Crystal; Space group; Case; Functional; Remark; Result
CuLaF6; No. 166; -; MS-PBEl; doubtful: it includes the strain energy of another functional's geometry; heat of formation -2.64 eV per atom
Zr2Pr2O5S2; No. 139; under biaxial strain of -1.5% in the (001) plane; PBEsol; -; "a 3.903 Å; unit-cell edge length c 24.20 Å; mass density 5.479 g/cm^3; average nearest-neighbor distance 2.263 Å; smallest first-neighbour distance of oxygen 1.959 Å; maximum first-shell O–neighbour separation r_max 2.049 Å"
Sn2Mn2Tm; No. 139; at the lattice parameters of TmMn2Ge2; HSE06; -; "mean density of states in a window of roughly ±0.2 eV centred on EF 0.226 states/eV per atom; DOS spin polarization near EF -27.76 %; highest spin magnetic moment among all atomic sites 3.899 μ_B"
GeSb2Se4; No. 119; -; r2SCAN; -; "mass density 5.752 g/cm^3; average nearest-neighbor distance 2.817 Å; a 5.694 Å; unit-cell edge length c 11.26 Å; first-shell ⟨d⟩ at the Se site 2.839 Å"